First-principles data

PBEsol gives InGa3PBi3 in Amm2, No. 38 a density of states within about 0.2 eV of the Fermi level of 0.238 states/eV per atom, a shear modulus (Hill average) of 14.20 GPa, a Young's modulus (Hill average) of 38.45 GPa, a Poisson's ratio (Hill average) of 0.354, a longitudinal speed of sound in a polycrystal of 3.046 km/s and a transverse speed of sound in a polycrystal of 1.447 km/s.

PBEsol predicts that GaAsO4 in C2221, No. 20 has a calculated band gap of 3.36 eV.

PBEsol predicts that Y4Fe4B3C in I4mm, No. 107 (remark: doubtful: it relaxed to a cell whose proportions differ from the given one's by over 8%) has a net magnetic moment of 0.18 μB/atom.

MACE-MPA-0 (machine-learned potential) gives Mg5TiGa2 in C222, No. 21 a shear modulus (Hill average) of 13.85 GPa, a Young's modulus (Hill average) of 38.14 GPa, a Poisson's ratio (Hill average) of 0.377, a longitudinal speed of sound in a polycrystal of 4.630 km/s, a transverse speed of sound in a polycrystal of 2.057 km/s and an elastic Debye temperature of 256.4 K.

WC gives MnTlSn in I4mm, No. 107 (remark: doubtful: it includes the strain energy of another functional's geometry) a formation energy of 0.35 eV/atom.

HSE06 predicts that BaO in P42/mnm, No. 136 has a calculated smallest direct gap of 3.152 eV. As measured, BaO (NaCl type, Fm-3m) has a smallest direct gap of 3.98 eV (single crystal, 2 K, direct gap at X point).

PBEsol predicts that Y6InBiO2 in Fm-3m, No. 225 (+1% [110] uniaxial strain) has a calculated band gap of 0.00 eV.

PBEsol gives CaCu4Tl in F-43m (remark: without LO-TO splitting) a highest zone-center phonon frequency of 249 cm-1.

HSE06 predicts that Rb2SnTeO6 in R3 (on the lattice of K2SnTeO6) has a calculated smallest direct gap of 4.682 eV.

LDA (VWN) gives LaPtAs in P63/mmc, No. 194 (remark: doubtful) a density of states within about 0.2 eV of the Fermi level of 0.337 states/eV per atom.

LDA gives Pb4SSe2Te in Cmmm, No. 65 a formation energy of -0.57 eV/atom.

vdW-DF2 gives MgCd2SSe2 in Cmc21 a volume of 29.4 Å³/atom.

r2SCAN+D3(BJ) predicts that AuBiOSe in P4/nmm, No. 129 has a hole mass (harmonic mean over directions) of 0.309 m_e.

WC predicts that IrCuAl2 in Fm-3m, No. 225 has a formation energy of -0.57 eV/atom.

MACE-MPA-0 (machine-learned potential) gives SrAgGa3 in I4mm, No. 107 (remark: without LO-TO splitting) a highest zone-center phonon frequency of 167 cm-1.

PBEsol predicts that LiMg2NTe in P4/mmm, No. 123 has an elastic Debye temperature of 480.9 K.

MGGAC predicts that Mo2Nb2CN3 in Pmm2, No. 25 (in the Ta2Nb2CN3 lattice) has a density of states within about 0.2 eV of the Fermi level of 0.294 states/eV per atom.

r2SCAN predicts that Y2ScMg in P4mm, No. 99 has a volume of 28.5 Å³/atom.

LDA gives L10 ZnPt in P4/mmm, No. 123 a lowest optical phonon at the zone centre (negative if imaginary) of 172.8 cm⁻¹.

PET-MAD-S 1.6 (machine-learned potential) predicts that Mo2IrRh in P4/mmm, No. 123 has an elastic constant C44 of 164.2 GPa, a Poisson's ratio (Hill average) of 0.273, a longitudinal speed of sound in a polycrystal of 5.548 km/s, a transverse speed of sound in a polycrystal of 3.102 km/s and an elastic Debye temperature of 420.1 K.

PET-OMat-S (machine-learned potential) predicts that Pb2HgSTe2 in P-3m1 has a volume of 30.4 Å³/atom.

r2SCAN+SOC predicts that HfZrS3Te in Cm (-0.75% biaxial strain in the (100) plane) has a density of states within about 0.2 eV of the Fermi level of 0.071 states/eV per atom.

HSE12 gives LaYCo in Immm, No. 71 (+1.6% [100] uniaxial strain) (remark: without LO-TO splitting) a highest zone-center phonon frequency of 182 cm-1.

optB86b-vdW predicts that W2GaC in R3m, No. 160 (+2.4% (0001) biaxial strain) has a density of states within about 0.2 eV of the Fermi level of 0.592 states/eV per atom and a mean Fermi velocity of 4.900 10⁵ m/s.

PBEsol gives Sn5S2Se3 in I4/mmm (on the lattice of Pb5S2Se3) a mean distance to the nearest neighbour of 2.945 Å and a mean distance from the Sn site to its 6 nearest neighbours of 3.013 Å.

PBEsol gives TaZnAl2 in P4/mmm, No. 123 a resistivity times mean free path, ρλ (mean over directions) of 10.20 10⁻¹⁶ Ω m², a resistivity times mean free path, ρλ (in the basal plane) of 10.07 10⁻¹⁶ Ω m², a resistivity times mean free path, ρλ (along c) of 10.47 10⁻¹⁶ Ω m², a Poisson's ratio (Hill average) of 0.258, a longitudinal speed of sound in a polycrystal of 5.431 km/s and a transverse speed of sound in a polycrystal of 3.102 km/s.

GW (G0W0 from r2SCAN) predicts that In2Al3GaAs4P2 in Cm, No. 8 (under 3 GPa pressure) has a calculated band gap of 1.44 eV.

PBEsol gives SnGeSeTe in R3m, No. 160 (under 0.5 GPa pressure) a volume of 26.1 Å³/atom.

PET-OMAD-S (machine-learned potential) gives PdPtS2 in I4122, No. 98 a volume of 18.3 Å³/atom.

r2SCAN predicts that AgAl5 in P4/mmm, No. 123 has a lattice constant a of 2.856 Å, a lattice constant c of 11.88 Å, a density of 4.160 g/cm³ and a mean distance to the nearest neighbour of 2.821 Å.

HSE06 predicts that Nb3Sc2Zn in P4/mmm, No. 123 (remark: without LO-TO splitting) has a highest zone-center phonon frequency of 212 cm-1.

optB88-vdW predicts that NaHfZrN3 in C2/m, No. 12 (remark: doubtful: it includes the strain energy of another functional's geometry) has a formation energy of -1.85 eV/atom.